DFT results

HSE06 ΔSCF on r²SCAN+rVV10 geometries predicts that an N atom (in C4H15HfN4; bonded to 2 H and N; accepting an H bond from N) of the adsorbed product of the step N-Hf(NMe2)3* + N2H4 → N-Hf(NMe2)2(NHNH2)* + HNMe2 (earlier: Hf(NMe2)4 binds at N-H and loses NMe2 as HNMe2) on β-Si3N4(0001) with 6.0 NH2 and 6.0 NH per nm² (coverage 0.67 per nm²) (remark: its lab check passed, but had no case like this; the product may have lower forms) has a BE(N 1s) relative to E_vac of the surface prior to adsorption (single-line experimental calibration) of 403.81 eV and a N 1s chemical shift referenced to the substrate's own N 1s line of 3.38 eV.
HSE06 ΔSCF on r²SCAN+rVV10 geometries predicts that an N atom (bonded to 3 C, and to Si of the surface) of intact adsorbed NMe3 on dehydrated amorphous SiO2 surface exposing strained silicon atoms and bearing 1.4 free OH groups per square nanometer (0.69 nm⁻² coverage) (remark: its lab check passed, but had no case like this; one small patch, and a learned potential made the glass; the surface is metastable, as it has a lower form) has a BE(N 1s) relative to E_vac of the surface prior to adsorption (single-line experimental calibration) of 407.41 eV.